DFT results

compound	system	theory	remark	result
amorphous InGaZnO_x (In/Ga/Zn molar ratio 2/1/1)	O atom (bonded to 2 In and 1 Ga; 3.42 Å from the defect) at an O vacancy (charge 0; the missing O was bonded to 3 In and 1 Zn; nearest metals Zn at 1.7 Å, In at 1.8 Å, In at 2.2 Å, In at 2.6 Å and Zn at 3.5 Å)	LAK on r2SCAN geometries	such values missed their lab check; a learned potential made the glass	electric quadrupole coupling constant C_Q of the O-17 nucleus 4.67 MHz
amorphous In-Ga oxide (In:Ga = 2:1)	O atom (neighbours Ga at 1.93 Å (which has 5 O), In at 2.27 Å (5 O), In at 2.28 Å (7 O), In at 2.34 Å (6 O); H at 1.87 Å; 1.87 Å from the defect) at interstitial H (charge 0; as H on metal; nearest metals In at 2.1 Å, Ga at 2.7 Å, In at 2.8 Å, In at 3.2 Å and Ga at 3.2 Å)	HSE06 on r2SCAN geometries	a learned potential made the glass; the structure isn't a minimum in HSE06; this form is never the stable one in HSE06	l = 0 component of the spin population in the atom's PAW augmentation sphere 0.013 electrons; atomic p spin population (PAW sphere) 0.212 electrons